DFT results

At the r2SCAN+rVV10 level, a shorted capacitor of polar (Pca21) HfO2 (001) between Ru(0001) electrodes (8 cation planes thick, hcp Ru strained to fit the film, abrupt single-domain model, polarization counted from cubic fluorite, polarized from bottom to top, with one O moved from the film's outermost layer into the electrode at the top interface, one per 79 Å², neutral cell, planes counted from the interface that the polarization points away from) (remark: not checked against measurements; the electrode is strained by up to 6.4%) shows an average atoms-in-molecules (AIM) charge per cation in cation layer 1 of 2.56 e, an average atoms-in-molecules (AIM) charge per cation in cation layer 2 of 2.66 e, an average atoms-in-molecules (AIM) charge per cation in cation layer 3 of 2.66 e, an average atoms-in-molecules (AIM) charge per cation in cation layer 4 of 2.66 e, an average atoms-in-molecules (AIM) charge per cation in cation layer 5 of 2.66 e and an average atoms-in-molecules (AIM) charge per cation in cation layer 6 of 2.66 e.

According to r2SCAN+rVV10, an MFM capacitor at V = 0 (film: Pca21 ZrO₂ (001), both electrodes: TiN (111) with Ti termination) (8 cation planes thick, rock-salt TiN strained to fit the film, abrupt single-domain model, polarization counted from cubic fluorite, with 1/2 O removed for each outermost cation at its top interface, polarized toward the top interface, planes counted from the interface that the polarization points away from) (remark: not checked against measurements) has an average atoms-in-molecules (AIM) charge per cation in cation layer 1 of 2.20 e, an average atoms-in-molecules (AIM) charge per cation in cation layer 2 of 2.67 e, an average atoms-in-molecules (AIM) charge per cation in cation layer 3 of 2.68 e, an average atoms-in-molecules (AIM) charge per cation in cation layer 4 of 2.68 e, an average atoms-in-molecules (AIM) charge per cation in cation layer 5 of 2.68 e and an average atoms-in-molecules (AIM) charge per cation in cation layer 6 of 2.66 e.

At the r2SCAN+rVV10 level, a ferroelectric Pca2_1 HfO₂(001) film sandwiched between Mo(110) electrodes under short-circuit conditions (8 cation planes thick, bcc Mo strained to fit the film, abrupt single-domain model, polarization counted from cubic fluorite, with 1 O added for each outermost cation at its top interface, polarized toward the top interface, planes counted from the interface that the polarization points away from) (remark: not checked against measurements) shows an average atoms-in-molecules (AIM) charge per cation in cation layer 1 of 2.44 e, an average atoms-in-molecules (AIM) charge per cation in cation layer 2 of 2.66 e, an average atoms-in-molecules (AIM) charge per cation in cation layer 3 of 2.66 e, an average atoms-in-molecules (AIM) charge per cation in cation layer 4 of 2.66 e, an average atoms-in-molecules (AIM) charge per cation in cation layer 5 of 2.66 e and an average atoms-in-molecules (AIM) charge per cation in cation layer 6 of 2.66 e.

At the r2SCAN+rVV10 level, a shorted capacitor of wurtzite Al0.67Sc0.33N (0001) between Mo(110) electrodes (8 cation planes thick, ordered alloy with zigzag chains of the rarer cation, bcc Mo strained to fit the film, abrupt single-domain model, with Ru in place of the metal of the electrode's first plane at its top interface, polarized toward the top interface, planes counted from the interface that the polarization points away from) (remark: not checked against measurements; an electrode reconstructed) shows an average atoms-in-molecules (AIM) charge per cation in cation layer 1 of 2.18 e, an average atoms-in-molecules (AIM) charge per cation in cation layer 2 of 2.23 e, an average atoms-in-molecules (AIM) charge per cation in cation layer 3 of 2.23 e, an average atoms-in-molecules (AIM) charge per cation in cation layer 4 of 2.22 e, an average atoms-in-molecules (AIM) charge per cation in cation layer 5 of 2.22 e and an average atoms-in-molecules (AIM) charge per cation in cation layer 6 of 2.22 e.